First-principles data

1. tetragonal YNi2Al2 (100) (space group I4/mmm), 3.9 Å slab: HSE12s+SOC (remark: doubtful: it includes the strain energy of another functional's geometry) surface energy per unit area 1.7 J m⁻²